DFT results

[DFT-PBEsol] α-quartz SiO2(0001) with 9.7 geminal silanols per nm², band of the O-H stretch of hydrogen-bonded OH bonded to Si (the higher in wavenumber of 2 such; 2 modes per cell) at the reacting site before the step O-H* + HfCl4 → O-HfCl3* + HCl, 1.4 nm² cell (remark: such values missed their lab check in r2SCAN+rVV10): intensity-weighted centroid of the harmonic frequencies = 3387 cm-1